First-principles data

Calculations on the gas-phase ion-pair formation e⁻ + [InF3]2 → InF3⁺ + InF3⁻ + e⁻ with ωB97M-V//ωB97X-D3(BJ) (remark: not checked against measurements) yield a thermodynamic energy threshold E_thr at 0 K of 12.54 eV.
With r2SCAN-D4//ωB97X-D3(BJ), we obtain for the gas-phase ion-pair formation e⁻ + InH2(tBu) → InH(tBu)⁺ + H⁻ + e⁻ (remark: not checked against measurements) a thermodynamic energy threshold E_thr at 0 K of 8.20 eV.
Calculations on the gas-phase ion-pair formation e⁻ + NHEt → C2H5⁺ + NH⁻ + e⁻ (parent molecule: ethylaminyl radical) with PBE0-D3(BJ)//ωB97X-D3(BJ) (remark: not checked against measurements) yield a thermodynamic energy threshold E_thr at 0 K of 11.28 eV.
Calculations on the gas-phase dissociative ionization e⁻ + CoCp(CO)(NH3) → Co(CO)(NH3) + Cp⁺ + 2 e⁻ with PBE0-D3(BJ)//ωB97X-D3(BJ) (remark: not checked against measurements; the double hybrid and the other functionals disagree; a ground state's spin is unsure) yield a thermodynamic energy threshold E_thr at 0 K of 11.05 eV.
Calculations on the gas-phase dissociative ionization e⁻ + Si(O)HMe → Si(O)Me + H⁺ + 2 e⁻ with PBE0-D3(BJ)//ωB97X-D3(BJ) (remark: not checked against measurements) yield a thermodynamic energy threshold E_thr at 0 K of 17.04 eV.
With CCSD(T)//ωB97X-D3(BJ), we obtain for dissociative electron attachment to gas-phase MnOBr yielding Br⁻ and MnO (remark: not checked against measurements) a thermodynamic energy threshold E_thr at 0 K of -0.15 eV.
With B2GP-PLYP-D3(BJ)//ωB97X-D3(BJ), we obtain for the gas-phase dissociative ionization e⁻ + Si(nPr)(OMe)2 → Si(OMe)2⁺ + nPr + 2 e⁻ (remark: not checked against measurements) a thermodynamic energy threshold E_thr at 0 K of 9.96 eV.
With CCSD(T)//ωB97X-D3(BJ), we obtain for the NbOF + F⁺ + 2e⁻ channel in the electron ionization of gas-phase NbOF₂ (remark: not checked against measurements; some of this molecule's thresholds have a large triples correction) a thermodynamic energy threshold E_thr at 0 K of 23.76 eV.